[r2SCAN] Ho-Ni-Sn compound HoNi4Sn (F-43m, cubic): ρ = 10.19 g/cm³, DOS at the Fermi level = 0.754 per eV per atom
[r2SCAN] Zr6CO2 (P-31m, trigonal), (11-21) surface plane: E_vac − EF = 3.50 eV
[r2SCAN0] magnesium beryllium oxide Mg15BeO16 (Cm, monoclinic): formation energy per atom = -2.96 eV/atom
[r2SCAN] gallium oxide GaO (Aea2, orthorhombic): cell volume per atom = 14.5 Å³/atom
[r2SCAN+rVV10] potassium platinum phosphide K2PtP2 (Cmcm, orthorhombic): total magnetic moment per atom = 0.00 Bohr magnetons per atom
[HSE06] Sr4Bi3Mn7AlO24 (R3, rhombohedral): cell volume per atom = 11.1 Å³/atom
[r2SCAN+rVV10] nickel iridium germanide NiIrGe2 (P21/c, monoclinic): total magnetic moment per atom = 0.00 Bohr magnetons per atom
[G0W0 with spin-orbit coupling] Cd3Te2Br2 (P42/nmc, tetragonal): computed VBM–CBM gap = 2.11 eV
[r2SCAN+U] copper gold oxide Cu31AuO48 (R3, rhombohedral): cell volume per atom = 9.5 Å³/atom
[r2SCAN+rVV10] Be2CdGe5As2Te2 (P-4m2, tetragonal): ρ = 5.35 g/cm³, signed distance to the hull of all other phases (positive above) = 46 meV per atom, cohesive energy = 3.58 eV/atom
[HSE06] K2MgTe2 (Ibam): computed Eg^dir = 3.41 eV, computed band gap with SOC = 3.16 eV
[HSE06] Cu8Mo3O16(SO4) (Pm, monoclinic): total magnetic moment per atom = 0.12 Bohr magnetons per atom
[PBEsol] scandium titanium carbide Sc3Ti3C5 (Cm, monoclinic), (10-1) surface plane: surface formation energy = 1.66 J/m²
[r2SCAN] lanthanum yttrium aluminum oxide LaY2Al3O9 (Pnma, orthorhombic): formation energy per atom = -3.61 eV/atom
[DD-r2SCANH with spin-orbit coupling] copper beryllium aluminum oxide CuBeAlO3 (R-3m, rhombohedral): difference between the lowest direct and fundamental band gaps (E_dir − Eg) in DD-r2SCANH = 0.00 eV
[r2SCAN] La4O4TeSe (P4/mmm, tetragonal): bulk modulus = 73 GPa
[r2SCAN] MoB2O6 (C2, monoclinic): cell volume per atom = 12.5 Å³/atom
[r2SCAN] NiHf7O16 (P1), no spin: formation energy per atom = -3.37 eV/atom
[r2SCAN+rVV10] Y5CdSi6Te18 (P321, trigonal): modulus of rigidity = 12 GPa, elastic modulus (E) = 30 GPa
[DD-RSH-CAM with spin-orbit coupling] yttrium bismuth oxide YBiO3 (R-3, rhombohedral): computed DD-RSH-CAM minimum direct gap minus fundamental gap = 0.08 eV
[HSEsol] Ge5SeS4 (C2/m, monoclinic): cell volume per atom = 19.5 Å³/atom
[r2SCAN] RbOs(PO4)2 (C2/m, monoclinic): cell volume per atom = 14.8 Å³/atom
[r2SCAN] tantalum nickel gallium germanide Ta6Ni16Ga4Ge3 (I4/mmm, tetragonal), (100) surface plane, spin-restricted: surface formation energy = 2.15 J/m²
[PBEsol] titanium carbide Ti3C (P-3m1, trigonal), (01-13) surface plane: surface formation energy = 2.29 J/m²
[r2SCAN+U] TlLuCoTeO7 (Imma, orthorhombic): formation energy per atom = -1.79 eV/atom
[r2SCAN+rVV10] CNS2F5 (P-1), (101) surface: surface formation energy = 0.10 J/m²
[G0W0 from r2SCAN, with spin-orbit coupling where it matters, averaged at 300 K, over all directions] Ga2TeSe (P63mc, hexagonal), start: r²SCAN, carriers: holes: ⟨mh*⟩ (G₀W₀) = 0.26 m0
[r2SCAN+rVV10] platinum rhodium selenide Pt3Rh4Se13 (P-3, trigonal): modulus of rigidity = 36 GPa, elastic modulus (E) = 91 GPa
[r2SCAN] barium iridium tantalum oxide Ba2IrTaO6 (Fm-3m, cubic): total magnetic moment per atom = 0.00 Bohr magnetons per atom
[r2SCAN] sodium silver gallium oxide NaAgGa2O4 (P21, monoclinic), (203) surface plane (remark: may be polar): surface formation energy = 1.07 J/m²
[r2SCAN+U] barium iron molybdenum oxide Ba5FeMo4O20 (I41/a, tetragonal): bulk modulus = 64 GPa
[DD-RSH-CAM with spin-orbit coupling] Zn2InGaAl2Sn2N8 (Pc): computed VBM–CBM gap = 2.50 eV